Calculated properties

Compound & Space group & Theory & Directional harmonic mean hole mass ⟨1/mh*⟩⁻¹ [m0] & Polycrystalline shear modulus in the Voigt-Reuss-Hill approximation [GPa] & Young's modulus (Voigt–Reuss–Hill average) [GPa] & Elastic constant C11 [GPa] & Elastic constant C12 [GPa] \\
\hline
Al₂SeS & No. 187 & PBE+D3(BJ) & 0.514 & 19.90 & 49.58 & 102.4 & 27.71 \\